| Crystal | Space group | Method | Result |
|---|---|---|---|
| Cu2MnO4 | I41/amd | r2SCAN+U | Mn quadrupolar coupling constant CQ (absolute value) 9.43 MHz; max. NQR freq. (Mn) 2.83 MHz; EFG tensor eigenvalue Vzz for O -10.7 ×10²¹ V/m²; ηQ(O) 0.04; O quadrupolar coupling constant CQ (absolute value) 6.61 MHz; max. NQR freq. (O) 1.98 MHz |
| BaSrSn2Sb | Imm2 | r2SCAN+rVV10 | Sr quadrupolar coupling constant CQ (absolute value) 33.5 MHz; max. NQR freq. (Sr) 5.53 MHz; EFG tensor eigenvalue Vzz for Sb 34.0 ×10²¹ V/m²; ηQ(Sb) 0.44; Sb quadrupolar coupling constant CQ (absolute value) 447 MHz; max. NQR freq. (Sb) 129 MHz |